Simulation summary

copper silver mercury iodide (CuAgHgI4) (#82)
functional: SevenNet-l3i5 (machine-learned potential)
shear modulus (Hill average): 5.14 GPa
Young's modulus (Hill average): 12.84 GPa
highest zone-centre vibration of the computed cell: 132.3 cm⁻¹
energy of mixing from Ag2HgI4 and Cu2HgI4 in the I-42m structure: 3.462 meV/atom
Poisson's ratio (Hill average): 0.249
longitudinal speed of sound in a polycrystal: 1.669 km/s

TaW3Mo4 intermetallic (#25)
functional: PBEsol
remark: without LO-TO splitting
highest zone-center phonon: 279 cm-1